DFT results

With ωB97M-V/SMD//B3LYP-D4 with no outer waters, we obtain for [Si(C₆H₅O₂)₂(OH)₂] (solvent: water) (tetrahedral, singlet, ligand bound by 2 phenolic O, protonated at phenolic O ×2; ligand, in any protonation state: catecholate) a lowest Wiberg bond order from Si to the ligand's phenolic O of 0.68, a highest Wiberg bond order from Si to the ligand's phenolic O of 0.70 and a Si–OH Wiberg bond index of 0.78.
With ωB97M-V/SMD//B3LYP-D4 with no outer waters, we obtain for aqueous [Si(C6H4O2)2(OH)2]²⁻ (octahedral, singlet, ligand bound by 4 phenolic O; ligand, in any protonation state: catecholate) a lowest Wiberg bond order from Si to the ligand's phenolic O of 0.47, a highest Wiberg bond order from Si to the ligand's phenolic O of 0.48 and a Si–OH Wiberg bond index of 0.58.